DFT results

- Cu(acac)2 adsorbed on Al-terminated θ-CuAl2(001) precovered with 5.5 CH3 per nm², 1.83 nm² cell, acac: acetylacetonate: rev-vdW-DF2 (remark: a bond is so stretched that an adsorbate may be little more than its pieces; the layer rearranges into a higher form than its reference, and a lower one may exist) Cu-O bond length within the adsorbate 1.96 Å